| Compound | Symmetry | Case | measured | Method | Remark | Result |
|---|---|---|---|---|---|---|
| Y2PtAs2 | P63mc | - | - | PET-OMAD-S (machine-learned potential) | - | bulk modulus 94 GPa |
| HfTi3As2P2 (11-20) | P3m1, no. 156 | 3.6 Å slab | - | optB88-vdW | - | work function 4.99 eV |
| YScO3 | R3 | La substituting for Sc (site 2 of 2), 1 in 8 | YScO3 (phase not stated): band gap 5.8 eV (film, co-sputtered on Ge) | PBEsol | - | computed widest band gap in the vicinity of the Fermi level 4.262 eV; computed gap between the highest occupied and lowest unoccupied levels 4.262 eV |
| Pd2AgSn2 | P-3m1, no. 164 | - | - | LDA | - | electronic DOS in a window of about ±0.2 eV centered on the Fermi energy 0.298 states/eV per atom |
| ordered In1.5Ga0.5O3 | R-3, no. 148 | zinc atom occupying a gallium lattice site (ZnGa) (site 2 of 2), 1/4 substitution | - | vdW-DF2 | - | net μ_spin per cell 0.999 Bohr magnetons; maximum site-projected spin moment 0.084 Bohr magnetons |
| ordered SnSe1.5Te0.5 | Pmn21, no. 31 | - | - | r2SCAN+D3(BJ) | - | enthalpy of formation -0.35 eV atom⁻¹ |
| ZrAuAl | F-43m, no. 216 | - | - | HSE06 | - | average electron effective mass 0.33 m0 |
| MnFe3Co10 | Pm | - | - | HSE06 | doubtful: it includes the strain energy of another functional's geometry | excess enthalpy over a mechanical mixture of R-3m Mn2Co5 and R-3m Fe2Co5 -8.445 meV/atom |